{"formula": "oxygen-vacancy–fluorine complex near the interface of a-Al2O3-capped β-Ga2O3(-201)", "case": "3.1 Å from interface 1 on the amorphous Al2O3 side", "xc": "DFT-r2SCAN", "remark": "one site in one model; not checked against measurements", "energy gain on capture of a free F atom (positive if bound) without change of the charge state +1 [eV]": 7.61}